First-principles data

Crystal  System  Theory  Remark  Result
clean strained Si(001)-(2×1), ε∥ = +1.5%  reaction SiH3CH3(g) → SiH2CH3* + H* (dissociative adsorption) at the two atoms of one dimer (bare Si and bare Si), slab model with a 2.44 nm² lateral cell  rev-vdW-DF2//r2SCAN+rVV10  r2SCAN+rVV10 missed its lab check on barriers  activation energy with respect to the adsorbed reactant 0.28 eV; transition state energy with respect to the isolated reactants -0.24 eV; energy barrier of the reverse step 1.91 eV
amorphous SiO2 with 4.1 OH/nm²  reaction C2H3O2* + NH3 → AcOH + NH2* at a full inhibitor layer of acetic acid (bound by AcOH + OH* → C2H3O2* + H2O; 3.4 per nm²), 1.45 nm² of surface per supercell  optB88-vdW//r2SCAN+rVV10  r2SCAN+rVV10 missed its lab check on layers' densities and losses; a higher saddle may lie on the way; one patch of a glass that a learned potential made; the slab has a lower form  energy barrier with respect to the adsorbed state 0.88 eV; TS energy relative to separated reactants 0.28 eV